## Au2 Cd3 (R-3m, rhombohedral)
LDA results
ΔH_f: -0.08 eV per atom

## Hf2WNi (P4/mmm)
LAK results
remark: doubtful: it includes the strain energy of another functional's geometry
ΔH_f: -0.08 eV per atom

## Au3 Cu1 (P63/mmc, hexagonal)
MACE-MPA-0 (machine-learned potential) results
ΔH_f: -0.01 eV per atom
measured: Au3 Cu1 (phase not stated): formation enthalpy = -16.1 kJ/mol (298 K)

## Pt4 S5 Te3 (P3m1, trigonal)
rVV10 results
ΔH_f: -0.33 eV per atom

## Ca1 Pd2 Zr2 (I4/mmm, tetragonal)
MS1 results
ΔH_f: -0.48 eV per atom

## Ga4 Hg1 P4 Te1 (R3m, rhombohedral)
HSE06 results
ΔH_f: -0.37 eV per atom

## Si4 Ta3 (I4/mmm, tetragonal)
optPBE-vdW results
ΔH_f: -0.24 eV per atom

## As1 Cu3 (P6322, hexagonal)
HSE06 results
ΔH_f: 0.16 eV per atom
measured: As1 Cu3 (phase not stated): formation enthalpy = -11.7 kJ/mol (298 K)

## Al2BiSbO8 (Immm)
HSE06 results
ΔH_f: -1.89 eV per atom

## As1 Cd1 Se1 Tl1 (R3m, rhombohedral)
WC results
ΔH_f: -0.18 eV per atom

## KSrRhH6 (F-43m)
PBEsol results
ΔH_f: -0.53 eV per atom

## Ta2Co2Ir3Rh (Fmmm)
AM05 results
remark: doubtful: it includes the strain energy of another functional's geometry
ΔH_f: -0.53 eV per atom

## Ba1 Cl2 H1 (P2/m, monoclinic)
PET-OMat-S (machine-learned potential) results
ΔH_f: -2.05 eV per atom

## Hf1 Lu1 N1 Zr2 (P4/mmm, tetragonal)
MS2 results
remark: doubtful: it includes the strain energy of another functional's geometry
ΔH_f: -0.68 eV per atom

## GeSSe (P21/c)
HSE06+D3(BJ) results
ΔH_f: -0.39 eV per atom

## C1 Hf1 Sn1 Zr1 (P-6m2, hexagonal)
PET-OMAD-S (machine-learned potential) results
ΔH_f: -0.88 eV per atom